DFT results

Compound	Space group	System	Method	Result
Si3C2Ge	I-4m2	-	DFT (PBEsol)	density of states within about 0.2 eV of the Fermi level 0.197 states/eV per atom
GeMnNb	P-62m, hexagonal	-	LAK	density of states within about 0.2 eV of the Fermi level 0.489 states/eV per atom; spin polarisation near the Fermi level 14.46 %; largest spin moment on one atom 3.339 μB
N<sub>3</sub>Ti<sub>2</sub>Zr	Immm, orthorhombic	-0.5% biaxial strain in the (001) plane	r2SCAN+rVV10	density of states within about 0.2 eV of the Fermi level 0.409 states/eV per atom
MoSe<sub>4</sub>Sn	-	nanosheet	RPBE	density of states within about 0.2 eV of the Fermi level 0.341 states/eV per atom